Calculated properties

Compound	Symmetry	Theory	Formation energy per atom [eV/atom]
Mg2BiN	R-3m	r2SCANh	-0.6
Mn3GaVSe8	R3m	r2SCAN	-0.8
Ta3Cu2	I4/mmm	r2SCAN	0.0
BaGa2GeS6	P1	r2SCAN+rVV10	-1.1
LiMgVO4	Cmcm	r2SCAN+rVV10	-2.8
Zr2As3Se	P4mm	PBEsol	-1.0
Ba3As2P	P-62m	r2SCAN	-1.3
Ca2GeSiN4	Pc	r2SCAN	-1.1
GaSn2Bi	I-42d	r2SCAN+rVV10	0.1
BaLuCuFeO5	P4mm	r2SCAN	-2.4
SrAg2Se2	P-3m1	r2SCAN+rVV10	-1.0
Rh6Sn4B	P63/mmc	r2SCAN	-0.5
Sb4S5	P21	r2SCAN+rVV10	-0.2
La2BiTe	I41/amd	r2SCAN+rVV10	-1.6
FeCo4Al5	P4/mmm	r2SCAN	-0.5
GdFe2Si2	I4/mmm	r2SCAN	-0.5